compound; space group; theory; result
Na4PaNp3N8; R-3m; r2SCAN; local magnetic moment on Np 2.00 μ_B
GdPd2Si; Pnma; r2SCAN; local magnetic moment on Gd 7.08 μ_B
MgRh3In3; R-3m; r2SCAN; local magnetic moment on Rh 0.16 μ_B
Tl4U3PuSe8; R-3m; r2SCAN+rVV10; "local magnetic moment on U 2.59 μ_B; local magnetic moment on Pu 4.99 μ_B"
Ti2FeNi; P4/mmm; r2SCAN; "local magnetic moment on Ti -0.47 μ_B; local magnetic moment on Fe 1.63 μ_B; local magnetic moment on Ni 0.14 μ_B"
Rh4PdPt2; R-3m; r2SCAN; "local magnetic moment on Pd 0.29 μ_B; local magnetic moment on Pt 0.10 μ_B"
CaMg2Co9; R-3m; r2SCAN; "local magnetic moment on Ca -0.13 μ_B; local magnetic moment on Mg -0.11 μ_B"
Ni3Rh3Pt2; Pmmm; r2SCAN; local magnetic moment on Pt 0.40 μ_B
SrCuNiF6; C2; r2SCAN+U; "local magnetic moment on Cu 0.82 μ_B; local magnetic moment on Ni 1.74 μ_B"
Ca2GdTaO6; Pc; r2SCAN; local magnetic moment on Gd 6.85 μ_B
CuCoCrO4; P4122; r2SCAN+U; "local magnetic moment on Cu -0.94 μ_B; local magnetic moment on Co 2.42 μ_B; local magnetic moment on Cr 2.39 μ_B"
Ba5In2Ge; I4/mcm; r2SCAN; local magnetic moment on In 0.05 μ_B